Computed values

Crystal; Space group; Theory; Volume at 300 K from a machine-learned potential including vibrational effects [Å³/atom]
Li5Pd6P6; No. 229; a learned potential, at 300 K with vibrations, on a structure that the potential relaxed and DFT didn't; 15.07
YPdSn; No. 216; a learned potential, at 300 K with vibrations, on a structure that the potential relaxed and DFT didn't; 23.73
LaNiSi; No. 198; a learned potential, at 300 K with vibrations, on a structure that the potential relaxed and DFT didn't; 20.03
MgRh5Zn2B2; No. 127; a learned potential, at 300 K with vibrations, on a structure that the potential relaxed and DFT didn't; 12.56
LuMnC2; No. 62; a learned potential, at 300 K with vibrations, on a structure that the potential relaxed and DFT didn't; 11.19
Ni3Ga4Si3; Im-3m; a learned potential, at 300 K with vibrations, on a structure that the potential relaxed and DFT didn't; 14.21
La3Tl4Ge; No. 140; a learned potential, at 300 K with vibrations, on a structure that the potential relaxed and DFT didn't; 28.26
Na4MoRh6Sb6; No. 229; a learned potential, at 300 K with vibrations, on a structure that the potential relaxed and DFT didn't; 18.81
Tm2Hg4CdZn; P4/mmm; a learned potential, at 300 K with vibrations, on a structure that the potential relaxed and DFT didn't; 21.41
Li4MnZr2Br12; Cmmm; a learned potential, at 300 K with vibrations, on a structure that the potential relaxed and DFT didn't; 25.67
Pr2MgAu5Zn2; R-3m; a learned potential, at 300 K with vibrations, on a structure that the potential relaxed and DFT didn't; 20.32
Pd3Ga; No. 140; a learned potential, at 300 K with vibrations, on a structure that the potential relaxed and DFT didn't; 14.56
Mg2CoMoO6; No. 146; a learned potential, at 300 K with vibrations, on a structure that the potential relaxed and DFT didn't; 10.57
Mg3Rh5Si2; No. 127; a learned potential, at 300 K with vibrations, on a structure that the potential relaxed and DFT didn't; 14.80
MoZn9; No. 166; a learned potential, at 300 K with vibrations, on a structure that the potential relaxed and DFT didn't; 14.72
CaPrPdZn3; No. 160; a learned potential, at 300 K with vibrations, on a structure that the potential relaxed and DFT didn't; 20.00
Au2ZnP5; No. 216; a learned potential, at 300 K with vibrations, on a structure that the potential relaxed and DFT didn't; 18.12
TbPd2AsP; I4mm; a learned potential, at 300 K with vibrations, on a structure that the potential relaxed and DFT didn't; 17.33
Y2Nb3Ge4; P21/c; a learned potential, at 300 K with vibrations, on a structure that the potential relaxed and DFT didn't; 18.71
Ca5Rh6Sb6; No. 229; a learned potential, at 300 K with vibrations, on a structure that the potential relaxed and DFT didn't; 21.36
BaMg2Ge2O7; No. 63; a learned potential, at 300 K with vibrations, on a structure that the potential relaxed and DFT didn't; 15.08
GdCo4B4; No. 137; a learned potential, at 300 K with vibrations, on a structure that the potential relaxed and DFT didn't; 9.80
CsKBa2Bi2; No. 164; a learned potential, at 300 K with vibrations, on a structure that the potential relaxed and DFT didn't; 41.15
TiNiGe; No. 62; a learned potential, at 300 K with vibrations, on a structure that the potential relaxed and DFT didn't; 13.85